DFT results

ZrNbSn (space group I4/mmm, tetragonal) / DFT (r2SCAN) / maximum ρλ over the transport axes: 20.1 ×10⁻¹⁶ Ω m²
TiTaZn (space group Cmme) / DFT (r2SCAN) / maximum ρλ over the transport axes: 22.0 ×10⁻¹⁶ Ω m²
La$_2$Mg$_3$Pd$_2$Al (space group Cm, monoclinic) / DFT (r2SCAN) / maximum ρλ over the transport axes: 37.8 ×10⁻¹⁶ Ω m²
Y3SbTe2 (space group P-3m1) / r2SCAN+rVV10 / maximum ρλ over the transport axes: 16.7 ×10⁻¹⁶ Ω m²
Ti$_2$MnNiPd$_2$Al$_2$ (space group P$\bar{4}$m2, tetragonal) / DFT (r2SCAN) / maximum ρλ over the transport axes: 15.8 ×10⁻¹⁶ Ω m²
ZrTi6Mo2 (space group P-3m1) / DFT (r2SCAN) / maximum ρλ over the transport axes: 23.2 ×10⁻¹⁶ Ω m² / transport spin polarization: 7 %
AgGa$_2$ (space group P4/mmm, tetragonal) / DFT (r2SCAN) / maximum ρλ over the transport axes: 10.8 ×10⁻¹⁶ Ω m²
Sc2AgAl3 (space group Fmmm) / DFT (r2SCAN) / maximum ρλ over the transport axes: 16.0 ×10⁻¹⁶ Ω m² / transport spin polarization: -4 %
CaPtAgAl5 (space group Imm2) / DFT (r2SCAN) / maximum ρλ over the transport axes: 18.1 ×10⁻¹⁶ Ω m²
Ca2CuGa7 (space group P-4m2) / DFT (r2SCAN) / maximum ρλ over the transport axes: 71.1 ×10⁻¹⁶ Ω m²
Hf$_3$Zr$_3$CoAl$_2$ (space group P$\bar{6}$2m, hexagonal) / DFT (r2SCAN) / maximum ρλ over the transport axes: 23.4 ×10⁻¹⁶ Ω m² / transport spin polarization: 9 %
CaAu$_2$Ga (space group R$\bar{3}$m, rhombohedral) / DFT (r2SCAN) / maximum ρλ over the transport axes: 20.2 ×10⁻¹⁶ Ω m²
LaPt$_2$GaGe (space group P4/nmm, tetragonal) / DFT (r2SCAN) / maximum ρλ over the transport axes: 33.4 ×10⁻¹⁶ Ω m²
Ti15NbO32 (space group P-4m2) / r2SCAN+U / maximum ρλ over the transport axes: 622 ×10⁻¹⁶ Ω m²
Y$_3$Mg$_3$Ag$_2$Ga (space group P$\bar{6}$2m, hexagonal) / DFT (r2SCAN) / maximum ρλ over the transport axes: 26.5 ×10⁻¹⁶ Ω m²
Nb$_3$Pd (space group Cmmm, orthorhombic) / DFT (r2SCAN) / maximum ρλ over the transport axes: 13.8 ×10⁻¹⁶ Ω m²
Ba$_3$MgGa$_4$ (space group Pmmn, orthorhombic) / DFT (r2SCAN) / maximum ρλ over the transport axes: 115 ×10⁻¹⁶ Ω m²
Ba3Pd2Bi4 (space group C2/m) / r2SCAN+rVV10 / maximum ρλ over the transport axes: 62.9 ×10⁻¹⁶ Ω m²
La$_5$Ga$_2$Si (space group I4/mcm, tetragonal) / DFT (r2SCAN) / maximum ρλ over the transport axes: 36.0 ×10⁻¹⁶ Ω m² / transport spin polarization: -10 %
Ti$_2$Co$_2$Pt (space group P4/mbm, tetragonal) / DFT (r2SCAN) / maximum ρλ over the transport axes: 22.7 ×10⁻¹⁶ Ω m²
YNi$_4$Cu$_8$ (space group I4/mmm, tetragonal) / DFT (r2SCAN) / maximum ρλ over the transport axes: 14.3 ×10⁻¹⁶ Ω m²
BaCuP (space group P$\bar{6}$m2, hexagonal) / DFT (r2SCAN) / maximum ρλ over the transport axes: 934 ×10⁻¹⁶ Ω m²
CdBiSb (space group P$\bar{1}$, triclinic) / r2SCAN+rVV10 / maximum ρλ over the transport axes: 53.8 ×10⁻¹⁶ Ω m²
Pd$_6$GaSb$_2$ (space group P$\bar{6}$2m, hexagonal) / DFT (r2SCAN) / maximum ρλ over the transport axes: 29.4 ×10⁻¹⁶ Ω m²
Ti$_5$Sb (space group P$\bar{6}$2m, hexagonal) / DFT (r2SCAN) / maximum ρλ over the transport axes: 24.8 ×10⁻¹⁶ Ω m² / transport spin polarization: 11 %
MnFe (space group Cm) / DFT (r2SCAN) / maximum ρλ over the transport axes: 98.1 ×10⁻¹⁶ Ω m²
CoNi (space group Pmmn) / DFT (r2SCAN) / maximum ρλ over the transport axes: 9.83 ×10⁻¹⁶ Ω m² / transport spin polarization: 80 %
Sc$_4$OsHg$_3$ (space group P4/mmm, tetragonal) / DFT (r2SCAN) / maximum ρλ over the transport axes: 14.1 ×10⁻¹⁶ Ω m²
RhPtGe4 (space group C2/c) / DFT (r2SCAN) / maximum ρλ over the transport axes: 24.2 ×10⁻¹⁶ Ω m²
Sr$_5$Mg$_4$In$_4$ (space group I4/m, tetragonal) / DFT (r2SCAN) / maximum ρλ over the transport axes: 41.1 ×10⁻¹⁶ Ω m² / transport spin polarization: 22 %
YbRuRhGe$_2$ (space group I$\bar{4}$m2, tetragonal) / DFT (r2SCAN) / maximum ρλ over the transport axes: 17.8 ×10⁻¹⁶ Ω m² / transport spin polarization: 31 %
Ca3Ni2Si2 (space group Pbcm) / DFT (r2SCAN) / maximum ρλ over the transport axes: 123 ×10⁻¹⁶ Ω m²